DFT results

Within r²SCAN, YCu4 in I4/mmm, #139 is found to have a width of the photon-energy range with hyperbolic dispersion of 0.00 eV and a ⟨ε2^inter⟩ (800–2500 nm) of 32. Ca2AgAu4Si3 in P-4m2, #115 was studied in r²SCAN, where its width of the photon-energy range with hyperbolic dispersion equals 0.00 eV and its ⟨ε2^inter⟩ (800–2500 nm) equals 26.